DFT results

Formula & Case & Theory & Remark & Total in-plane IR intensity per cell (both components added) [km/mol] \\
\hline
amorphous SiO2 with 4.1 OH per nm² & band of the Si-O stretch of O bonded to Hf and Si (mixed with the symmetric Hf-O stretch of O bonded to Hf and Si; the highest in wavenumber of 3 such; one mode per cell) at the reacting site after the step O-H* + (O)2HfCl2* → (O)3HfCl* + HCl (earlier: HfCl4 binds at O-H and loses Cl as HCl, then the grafted group loses Cl as HCl to another O-H), 1.5 nm² cell & PBEsol & not checked against measurements; one small patch, and a learned potential made the glass; the product may have lower forms; rough, from few k-points & 100 \\